Simulation summary

| Crystal | Space group | System | Method | Remark | Result |
|---|---|---|---|---|---|
| p(2×2)-O on Ir(111) at a quarter monolayer in fcc hollows | - | band of the wag of CH2 bonded to C and Ir (one mode per cell) at the reacting site after the step Ru(EtCp)2 → C14H17Ru* + H* (Ru(EtCp)2 dissociates at a C-H bond of an ethyl's CH3), in-plane cell area of 1.0 nm² | r2SCAN+rVV10 | such values missed their lab check in r2SCAN+rVV10; the product may have lower forms | harmonic wavenumber 1131 cm-1 |
| hexagonal Al1 C1 Ta2 | P6_3/mmc, No. 194 | one F atom captured by the Ta monovacancy, F coordination: 3 Al + 1 Ta, vacancy E_f included, F ref.: HF with H2 evolved, Ta ref.: pure element | RPBE on rescaled r2SCAN geometries | not checked against measurements | E_sol (no ZPE) 3.12 eV; heat of solution with the ZPE correction calculated in r2SCAN 3.06 eV |
| fluorinated rutile SnO2(110), with 4.7 terminal F and 4.7 bridging F per nm² | - | Cl atom (in Cl2MoO2; bonded to Mo; one of 2 alike) of reacted MoO2Cl2 (turned into Cl2FMoO2 (with F from the slab, on F and Sn)), coverage 0.78 per nm² | r2SCAN ΔSCF on r2SCAN+rVV10 geometries | not checked against measurements; other products may be lower | Cl 2p3/2 BE shift (reference: Cl attached to Mo in MoO2Cl2 vapor) -1.90 eV; initial-state contribution to the Cl 2p3/2 core-level shift relative to Cl bonded to Mo in gas-phase MoO2Cl2 -0.59 eV; electronic relaxation part of the chlorine 2p3/2 XPS shift, referenced to Cl attached to Mo in MoO2Cl2 vapour -1.31 eV |
| cubic W | Pm-3n, No. 223 | beryllium interstitial | PBEsol on r2SCAN geometries | not checked against measurements | E_sol(Be) vs. bulk Be 3.59 eV |
| bare (0001)-oriented β-Si3N4 surface | - | surface N atom (bonded to 2 Si, and to W of the adsorbate; 0.3 Å below the adsorbate-free surface's top heavy atom; one of 2 alike) beside the adsorbed product of the step WF5* → WF4* + F* (earlier: WF6 dissociates at its bond to F), surface concentration Γ = 0.67 nm⁻² | PBEsol ΔSCF on r2SCAN+rVV10 geometries | its lab check passed, but had no case like this; the surface is metastable, as it has a lower form; the product may have lower forms; less sure, as electrons probably drifted into a level that the hole pulls down | BE(N 1s) relative to E_vac of the surface prior to adsorption (single-line experimental calibration) 403.40 eV; ΔBE(N 1s) vs. the substrate peak 0.58 eV |
| O vacancy in the interfacial region of orthorhombic HfO2(100) on amorphous Al2O3 | - | z = 0.1 Å into a-Al2O3 (z = 0 at interface 2), bonding neighbors: 2 Al, 2 Hf | HSE06 hybrid DFT | one site in one model; a metastable level; a lower structure may be missing; this method missed its lab check | vertical trap level above E_V of orthorhombic HfO2 for charge +2 to +1 5.90 eV; Franck-Condon relaxation energy in charge state +1 after the vertical transition from +2 1.50 eV; vertical trap level above E_V of orthorhombic HfO2 for charge +1 to +2 2.59 eV; Franck-Condon relaxation energy in charge state +2 after the vertical transition from +1 1.81 eV; ΔQ (+2/+1) 3.5 amu^½ Å |
| transition state in the aqueous oxidation of the Ge-H bond of GeH3-H by H2O2 with HCl | - | 3 further explicit waters, etchant at 1 mol/L, its parts already together, one-step oxidation; at this point: Ge-O forms, H-O forms, Ge-H breaks and O-O breaks | B3LYP-D4/C-PCM | - | Ge(central)–H(leaving) bond length 1.624 Å; magnitude of the imaginary vibrational frequency 820 cm-1; length of the forming Ge–O bond 2.999 Å; ∠(forming bond, bond to LG) 9 deg |
| In vacancy near the heterointerface of In0.5Ga0.5As grown pseudomorphically on InP(001) | - | in In0.5Ga0.5As, 2.2 Å from interface 1, bonded to 4 As atoms | HSE06 hybrid DFT | one site in one model; a metastable level; a broken-symmetry spin state; this method missed its lab check | ε(-1/-2) − E_VBM, In0.5Ga0.5As 0.35 eV; conduction band minimum of In0.5Ga0.5As minus the (-1/-2) charge transition level 0.16 eV; ε(-1/-2) − E_VBM, InP 0.81 eV; conduction band minimum of InP minus the (-1/-2) charge transition level 0.51 eV |
| Si-site-doped SiGe (F-43m) with 3.7×10²⁰ V atoms per cm³ (1.56% of that sublattice) | - | ordered alloy, periodically repeated neutral dopants, lattice constants fixed at the undoped r2SCAN values, no SOC | TASK on r2SCAN geometries | not checked against measurements | magnetic moment per dopant atom 2.56 Bohr magnetons; site-projected magnetic moment of V 2.40 Bohr magnetons; spin moment on the atoms adjacent to V -0.24 Bohr magnetons |
| A-La2O3 | - | vacancy-silicon pair (Vac_O–Si_La), charge 0, spin 1/2, on the O site with 4 La at a mean 2.39 Å, about Cs symmetry, nucleus: La with 6 O at 2.38 to 2.76 Å, with the most spin, mean of 2 alike | HSE06 hybrid DFT | this charge is never the stable one | net unpaired spin inside the atomic Voronoi polyhedron 0.186 electrons; local s-channel spin population (PAW-sphere projection) 0.003 electrons; p contribution to the site's PAW-sphere spin magnetisation 0.009 electrons; integrated d spin density inside the atomic PAW sphere 0.057 electrons; f-electron spin density integrated over the atomic PAW sphere 0.011 electrons |
| a-In-Zn-O (cation ratio In:Zn = 5:1) | - | O atom (bonded to 3 In at 2.07 to 2.20 Å), quenched, defect-free, sample ID 7 | LAK on r2SCAN geometries | such values missed their lab check; a learned potential made the glass; the sign means little, as η is near 1 | ¹⁷O QCC (C_Q) 3.07 MHz |
| bare Ta(110) surface | - | ordered monolayer of the thiol C7H8S (R-SH → RS* + ½ H2, R = benzyl), packing density 3.72 molecules/nm², 2 per supercell | rev-vdW-DF2 | this kind of calculation missed its lab check; a ring has leant over, and binds through its carbons | monolayer thickness (top atom of the uncoated surface to top atom of the molecules, excluding H) 4.6 Å |
| amorphous In-Ga-Zn-O (In:Ga:Zn = 2:1:2) | - | O atom (bonded to 1 In and 3 Zn; 3.11 Å from the defect) at an O vacancy holding one H (charge -1; as H on metal; the missing O was bonded to 2 In and 2 Zn; nearest metals In at 2.0 Å, Zn at 2.0 Å, In at 2.1 Å, Zn at 2.3 Å and Ga at 3.4 Å) | r2SCAN meta-GGA | such values missed their lab check; a learned potential made the glass; it may ionize in a larger cell; metals trap two of the electrons, and in HSE06 such forms are almost never as stable as charge +1 | ¹⁷O QCC (C_Q) -2.94 MHz; EFG asymmetry parameter η 0.70 |
| Ca solute atom at a CSL interface of Cu(111) and Ru(0001) | - | one solute per 0.72 nm² of interface, lattice-matched at 13:12 surface cells with a 16.1° twist, mismatch strain of -2.7% and -2.7% taken up by Ru | DFT (PBEsol) | the same calculation in r2SCAN missed its lab check; an idealized interface, with no sites tried inside the Ru; the conductor would break within itself first | Δ(2γ_int) per solute atom in the Rice-Wang model, solute on the Ru fracture surface (negative = embrittling) -2.44 eV |
| m-HfO2 | - | vacancy-tungsten pair (Vac_O–W_Hf), spin-1 defect with charge -2, at the oxygen site surrounded by 3 hafnium atoms at an average of 2.08 Å, symmetry close to C1 | PBEsol on HSE06 geometries | the ground state is unsure | integrated spin density summed over all Hf sites 0.34 electrons; integrated spin density summed over all O sites 0.52 electrons; integrated spin density summed over all W sites 1.14 electrons |
| O vacancy with added NH near the interface of amorphous SiO2 on β-Ga2O3(-201) | - | depth 1.0 Å in β-Ga2O3 (from interface 1) | HSE06 hybrid DFT | one site in one model; the passivant doesn't stay bonded at the defect | net spin magnetic moment in charge state +5 1 Bohr magnetons; largest local magnetic moment by Hirshfeld analysis, on N, charge state +5 0.64 Bohr magnetons |
| SiH3Cl* → SiH3* + Cl* on Si-terminated PtSi(011) (b < a < c) with 5.1 F nm⁻² preadsorbed | - | in-plane cell area 1.58 nm² | rev-vdW-DF2 | not checked against measurements; the surface itself rearranges; the layer rearranges into a higher form than its reference, and a lower one may exist | reaction energy for separately adsorbed reactants and products 0.15 eV |
| zinc-blende GaAs | F-43m | interstitial C, in its lowest form at each charge | HSE06 hybrid DFT | the spin is unsure | lowest principal value of the force dipole tensor at defect charge q = 0 (positive when it dilates the crystal) -0.5 eV; second-largest principal component of the elastic dipole tensor for charge state 0 (positive if the defect expands the lattice) 7.3 eV; largest eigenvalue of the defect force-dipole tensor at charge 0 (positive when the defect expands the lattice) 12.4 eV |
| tetragonal Ir1 O2 | P4_2/mnm, No. 136 | manganese incorporated on the oxygen sublattice, chemical potentials bounded by the elemental phases or spontaneous vacancy formation, competing compounds not considered | r2SCAN meta-GGA | not checked against measurements | solution energy of Mn under Ir-rich conditions, relative to bulk Mn 2.30 eV; solution energy of Mn under O-rich conditions, relative to bulk Mn 3.73 eV |
| short-circuited RuAl/KNbO3/RuAl (001) heterostructure with Ru-terminated RuAl and with KNbO3 in the tetragonal P4mm phase | - | 16 cation-plane slab terminated by NbO2 at the bottom and KO at the top, RuAl electrodes (CsCl structure type) strained in-plane to the film, abrupt interfaces, single domain, P up (away from the bottom interface), planes counted starting at the interface P points away from | r2SCAN+rVV10 | not checked against measurements; the electrode is strained by up to 5.8% | out-of-plane polar off-centering of cations relative to anions in cation plane 13 0.11 Å; out-of-plane polar off-centering of cations relative to anions in cation plane 14 0.04 Å; out-of-plane polar off-centering of cations relative to anions in cation plane 15 0.11 Å; out-of-plane polar off-centering of cations relative to anions in cation plane 16 -0.22 Å |
| diamond cubic Si | Fd-3m, No. 227 | lithium-platinum pair (Li_i–Pt_Si), lowest-energy configuration for each charge state | r2SCAN meta-GGA | the spin is unsure | defect relaxation volume for q = 0 4.5 Å3; lower bound over defect orientations of the formation energy change per unit tensile biaxial strain in the (001) plane, defect charge 0 -139 meV/%; biaxial strain coefficient of the defect formation energy ((001) plane, tensile positive), highest value over all orientations, charge state 0 17 meV/%; strain sensitivity of the defect formation energy under [110] uniaxial tensile stress, signed minimum over orientations (q = 0) -104 meV/%; strain sensitivity of the defect formation energy under [110] uniaxial tensile stress, signed maximum over orientations (q = 0) 21 meV/% |
| amorphous In-Ga-Zn-O (In:Ga:Zn = 1:3:2) | - | O atom (neighbours Ga at 1.89 Å (which has 4 O), Zn at 1.93 Å (3 O), Ga at 1.96 Å (5 O); 2.99 Å from the defect) at an O vacancy (charge 0; the missing O was bonded to 2 Ga and 1 Zn; nearest metals Ga at 1.5 Å, Ga at 1.6 Å, Zn at 1.9 Å, Ga at 3.5 Å and Zn at 3.5 Å) | r2SCAN meta-GGA | not checked against measurements; a learned potential made the glass; with the core hole its sign may differ | O 1s binding energy shift without final-state effects, relative to the O average in the defect-free film 0.01 eV; O 1s BE shift (initial state only, same atom, defective minus pristine) 0.26 eV |
| SiClN(C(CH3)(NCH(CH3)2))(CH(CH3)2) adsorbed on Ni/Si-terminated NiSi(010) (axes b < a < c) | - | - | rev-vdW-DF2 | - | shortest interfacial C–Si bond, adsorbate C to surface Si 1.99 Å; shortest interfacial N–Si bond, adsorbate N to surface Si 1.77 Å; shortest interfacial Si–Ni bond, adsorbate Si to surface Ni 2.33 Å; nearest-neighbour distance from adsorbate Si to surface Si 2.36 Å; maximum C-C bond length within the adsorbate 1.54 Å; longest intra-adsorbate C-N bond length 1.49 Å |
| zinc-blende ZnSe | F-43m, No. 216 | vacancy-vacancy pair (Vac_Se–Vac_Se), lowest-energy configuration for each charge state | r2SCAN meta-GGA | not checked against measurements | minimum eigenvalue of the elastic dipole tensor P(q = +2), electron chemical potential at the VBM (positive for a defect that expands the host) -2.2 eV; intermediate principal value of the force dipole tensor (elastic dipole, positive for dilation of the crystal) in the +2 charge state, E_F at the valence band top 4.4 eV; most positive principal value of the elastic dipole tensor for charge state +2, Fermi level pinned at the VBM (positive for an expansive defect) 5.7 eV |